Simulation summary

Crystal & Space group & System & Theory & Remark & Result \\
\hline
CdSe & P4$_{2}$/mnm & - & DFT (r2SCAN) & without LO-TO splitting & highest-frequency Γ mode without LO–TO splitting 192 cm-1 \\
B$_{2}$Co$_{2}$Ta & I4/mmm & -1.5% (110) biaxial strain & HSE03 & - & calculated E$_{g}$ 0.0 eV \\